Simulation summary

* MnFePtCo (P4mm, tetragonal): PBEsol density of states within about 0.2 eV of the Fermi energy 0.840 states/eV per atom, spin polarisation in the vicinity of the Fermi level -34.30 %, maximum local spin moment 3.269 Bohr magnetons
* BiSb3SSe5 (Cm, monoclinic): PBE+D3 (remark: doubtful: the gap is so narrow that the bands may be inverted) effective mass of electrons 0.14 m₀
* NbWS4 (Cm, monoclinic), atomically thin sheet, thickness of 2 layers: r2SCAN+D3(BJ) cleavage energy Ecl 0.5 J/m²
* SnPtSe4 (C2/m): PBE+D3(BJ) density of states within about 0.2 eV of the Fermi energy 0.130 states/eV per atom
* TiGaSb (Fdd2), (100) surface, 7.9 Å film: LDA electron work function 4.2 eV
* Al2PAs (Pm, monoclinic): GFN1-xTB (tight binding) volume per atom 21 Å³ per atom
* TaNbS8 (P422, tetragonal), substitutional selenium on the sulfur site, x_Se = 6.25%: r²SCAN a-axis lattice constant 5.557 angstrom, length of lattice vector c 6.171 angstrom, mean nearest-neighbor distance dNN of the dopant site 2.305 angstrom, volumetric strain based on volume per atom 1.076 %
* manganese monoarsenide(100) slab (Pnma, orthorhombic), slab thickness = 5.4 Å: PBE net spin moment 1.4 μ_B/atom
* sodium hydride (Fm-3m, cubic): WC theoretical energy gap 3.7 eV
* AlB2N3(010) slab (Cc, monoclinic), slab thickness = 8.0 Å: r²SCAN E_vac − E_CBM 2.5 eV
* InGaAl2N4 (P-42m, tetragonal), substitutional zinc on the aluminum site, substitution level 1/8: PET-OMat-S (machine-learned potential) energy of substitution 3.5 eV
* SnSi5(11-20) slab (P3m1, trigonal), slab thickness 6.0 Å, H-passivated: PBE theoretical Eg^dir 1.488 eV
* SrCu4As2 (R-3m, rhombohedral): r2SCAN+rVV10 density of states within about 0.4 eV of the Fermi energy 0.205 states/eV per atom
* PtAu (P4/mmm, tetragonal): EAM (force field) volume per atom 17 Å³ per atom
* Cd4HgSSe4 (R3m): PBEsol lowest ω_opt(Γ) (< 0 if imaginary) 19.11 cm^-1
* elemental selenium (P3121, trigonal), neutral lattice vacancy, supercell size: 27 atoms, reference: pure elements: r²SCAN (remark: doubtful: it includes the strain energy of another functional's geometry) E_f 1.2 eV
* InScN2(11-20) slab (P3m1, trigonal), slab thickness = 3.5 Å: PBEsol mean nearest-neighbour (NN) spacing 2.019 angstrom, geometric slab thickness excluding atomic radii 2.089 angstrom, minimum interatomic distance 1.996 angstrom
* 3R-WS2 (R3m), sheet, 2 layers: HSE06 theoretical Eg^dir 2.350 eV [measured: bulk WS2 (3R, R3m): smallest direct gap 2.06 eV (77 K, A exciton transition energy, exciton binding not added)]
* alpha-MoB2 (P6/mmm), S substituting for B, 1 in 16: PBEsol energy of substitution 3.5 eV
* Re2Ni4GaAl(100) slab (C2/m, monoclinic), slab thickness = 10.6 Å: r²SCAN electron work function 4.8 eV
* CoNiSi4 (R-3m), neutral Si vacancy (4-fold site), 24-atom cell: PBE mean radial displacement of the defect's first coordination shell (positive outward) 0.022 angstrom, greatest distance moved by any host atom 0.071 angstrom
* TiTa3Al2C2 (P3m1, trigonal), neutral titanium vacancy, 32-atom supercell: r²SCAN mean radial displacement of the defect's first coordination shell (positive outward) 0.072 angstrom, greatest distance moved by any host atom 0.073 angstrom
* HfZrGeSiO8 (I-4, tetragonal): MACE-MPA-0 (machine-learned potential) bulk modulus 216 GPa
* titanium(IV) oxide, thin (100)-oriented layer, thickness ≈ 14 Å: PBE ionization potential 7.6 eV
* Al7P3Sb4 (C2, monoclinic): vdW-DF-cx (remark: doubtful: it includes the strain energy of another functional's geometry) E_f -0.3 eV atom⁻¹
* TiMoSi2 (P21/m), (010) surface, 4.0 Å film: LDA density of states within about 0.2 eV of the Fermi energy 0.747 states/eV per atom
* ZrPtGe(110) slab (F-43m, cubic), slab thickness = 10.8 Å: PBEsol mean nearest-neighbour (NN) spacing 2.588 angstrom, geometric slab thickness excluding atomic radii 8.717 angstrom, minimum interatomic distance 2.515 angstrom
* magnesium metasilicate(100) slab (C2/m, monoclinic), slab thickness = 12.6 Å: HSE06@PBE theoretical energy gap 6.3 eV [measured: bulk MgSiO3 (enstatite, Pbca): band gap 8.8 eV (300 K, normal-incidence specular reflectance)]
* SnHfGeSiO8 (P2): PBE ε(0) 20
* Mg2CdZn2S5(11-20) slab (R3m, rhombohedral), slab thickness = 7.9 Å: PBEsol surface energy σ 0.5 J/m²
* ditantalum pentoxide (Pmmn, orthorhombic), substitutional nitrogen on the oxygen site (site 3 of 3), x_N = 5%: rSCAN (remark: doubtful) total spin moment ms of the cell 1 Bohr magnetons, maximum local spin moment 0.532 Bohr magnetons
* Na2Au (I4/mcm, tetragonal): PBEsol a-axis lattice constant 7.284 angstrom, length of lattice vector c 5.560 angstrom, density 5.470 g cm⁻³, mean nearest-neighbour (NN) spacing 2.950 angstrom, minimum interatomic distance 2.780 angstrom [measured: a = 7.41 Å (tI12)]